Calculated properties

Q: What does DFT-r2SCAN give for O9 Si3 Sr1 Zr1 in P-6c2, No. 188?
A: The rms displacement along one axis at 298 K (Sr) is 0.104 Å, the rms displacement along one axis at 298 K (Zr) is 0.069 Å, the rms displacement along one axis at 298 K (Si) is 0.068 Å and the rms displacement along one axis at 298 K (O) is 0.092 Å.

Q: What does DFT-r2SCAN give for Ag2 Nd1 Si2 in I4/mmm, No. 139?
A: The superconducting temperature at other mu star without 4f moments (0.10) is 0.00 K and the superconducting temperature at other mu star without 4f moments (0.16) is 0.00 K.

Task: estimate the r2SCAN+SOC result for Ag5 F2 S4 V1 in Amm2, No. 38 (remark: The undoped crystal's own electrons and holes change the coefficient by 10 μV/K or more up to 10¹⁹ per cm³ at 600 K and up to 10²⁰ at 900 K, and the second set's often at heavier doping and lower temperature too. Those values hang on the gap, and on giving electrons and holes the same relaxation time. r2SCAN usually makes a gap too narrow. HSE06 gives these bands a gap of 1.10 eV).
Answer: undoped conductivity over relaxation time (c, 300 K) 0.00078 ×10¹⁸ per Ω m s, undoped conductivity over relaxation time (c, 600 K) 0.14 ×10¹⁸ per Ω m s and undoped conductivity over relaxation time (c, 900 K) 0.97 ×10¹⁸ per Ω m s

Q: What does HSE06+SOC give for negative charge carriers (e⁻) in S1 Se2 Zn3 in Cc, No. 9?
A: The highest power factor over relaxation time (300 K) is 1.6 ×10¹⁰ W/(m K² s), the highest power factor over relaxation time (600 K) is 4.4 ×10¹⁰ W/(m K² s) and the highest power factor over relaxation time (900 K) is 7.8 ×10¹⁰ W/(m K² s).

Q: What does DFT-r2SCAN give for C1 N2 O1 Sr2 in R-3m, No. 166 (evaluated at temperature T = 300 K)?
A: The lattice thermal conductivity (a) is 4.1 W/(m K), the lattice thermal conductivity (b) is 4.1 W/(m K) and the lattice thermal conductivity (c) is 5.4 W/(m K).

Q: What does DFT-r2SCAN give for B2 Mg1 O4 in C2/c, No. 15 (evaluated at temperature T = 300 K)?
A: The lattice thermal conductivity within one 100 nm grain (a) is 10 W/(m K), the lattice thermal conductivity within one 100 nm grain (b) is 14 W/(m K) and the lattice thermal conductivity within one 100 nm grain (c) is 20 W/(m K).

Q: What does HSE06+SOC give for holes in pyrite-type PtSb2 in Pa-3?
A: The highest power factor over relaxation time (300 K) is 34 ×10¹⁰ W/(m K² s), the highest power factor over relaxation time (600 K) is 83 ×10¹⁰ W/(m K² s) and the highest power factor over relaxation time (900 K) is 110 ×10¹⁰ W/(m K² s).

Q: What does DFT-r2SCAN give for Ag2 Ca3 F8 in P2/m, No. 10 (remark: has imaginary modes)?
A: The most imaginary phonon frequency is -18 cm-1, the highest phonon frequency is 454 cm-1 and the highest longitudinal phonon frequency at gamma is 454 cm-1.